Simulation summary

According to LAK on r2SCAN geometries, a Ga atom (bonded to 4 O; 3.88 Å from the defect) at an O vacancy holding one H (charge +1; as H on metal; the missing O was bonded to 2 Ga and 1 Zn; nearest metals Zn at 2.0 Å, Ga at 2.5 Å, Ga at 3.3 Å, In at 3.6 Å and In at 3.7 Å) in low-density a-InGaZnO4 (ρ = 4.75 g/cm³) (remark: such values missed their lab check; a learned potential made the glass; includes a lasting rearrangement of the glass; the sign means little, as η is near 1) has a ⁷¹Ga quadrupolar coupling constant C_Q of 21.2 MHz. At the rev-vdW-DF2//r2SCAN+rVV10 level, the reaction O-Hf(NEtMe)3* + H → O-Hf(NEtMe)2(NMeCHMe)* + H2 (hydrogen abstraction by a radical; following O-H* + Hf(NEtMe)4 → O-Hf(NEtMe)3* + HNEtMe; the grafted Hf is bonded to one O and one OH of the surface) on hydroxylated (101) surface of α-cristobalite SiO2, 4.9 OH nm⁻², all single silanols (in-plane supercell area 1.63 nm²) (remark: not checked against measurements; no saddle was found) shows a maximum uphill energy along the full pathway through desorption, from any state to any later one of 0.05 eV.